DFT results

With r2SCAN+rVV10, we obtain for tetrakis(dimethylamido)hafnium adsorbed on 0.50 ML O/W(110) in the (2×1) phase (3-fold hollow sites) (slab cell with a surface area of 1.13 nm²) (remark: the adsorbed molecule has a nearly broken bond) a shift in the slab cell's dipole moment caused by adsorption (positive end towards vacuum counted as positive) of 0.96 e Å, a work function change upon adsorption of -1.56 eV, a vibrational zero-point term in the adsorption energy of 0.18 eV and an adsorption entropy from harmonic vibrational frequencies at 250 °C and 1 bar of -310 J/(mol K).